DFT results

1. mercury zinc platinum fluoride (HgZnPt₂F₁₂) (P1̄): DFT-r2SCAN (remark: doubtful: it includes the strain energy of another functional's geometry) ΔH_f -1.7 eV/atom
2. Ga₇BP₈ (Pm): DFT-PBEsol ΔH_f -0.4 eV/atom